Crystal	Symmetry	Theory	Principal component of the electric field gradient at the gold site [×10²¹ V/m²]	Quadrupole asymmetry parameter for gold	Magnitude of e²qQ/h at the Au site [MHz]	Highest nuclear quadrupole resonance frequency of gold [MHz]
Ba2AuAs3	Fmmm	r2SCAN+rVV10	32.0	0.79	423	233